Computed values

compound & symmetry & system & functional & scalar surface stress ½ Tr f (positive if tensile) [N/m] \\
\hline
(10$\bar{1}$1) GdTi$_6$Sn$_4$ surface & R$\bar{3}$m, no. 166 & top layer a half layer of Gd, then TiSn & DFT-r2SCAN & 1.0 \\
(001) ScPtGa$_2$ surface & Cmcm, no. 63 & top layer Ga, then ScPt & DFT-r2SCAN & 2.2 \\